First-principles data

crystal  symmetry  case  functional  result
SrPd2Cu3  P6/mmm  (10-11) surface, ending in half a plane of Cu over Pd  DFT (r2SCAN)  work function Φ 3.84 eV
Mg2InPN4  Pmn21  Mg vacancy  hybrid DFT (HSE06)  (-/2-) CTL above the VBM 1.57 eV; (-/2-) CTL below the CBM 1.64 eV
La2GaN3  C2/c  Si on the Ga site (SiGa)  r2SCAN with HSE06 band edges  (+/0) CTL above the VBM 2.62 eV; (+/0) CTL below the CBM 0.01 eV
rhombohedral K2LiAlF6  R-3m  (11-20) surface, ending in 2 F over K2LiAlF2, from the bulk band edges  DFT (r2SCAN)  ionization potential 8.94 eV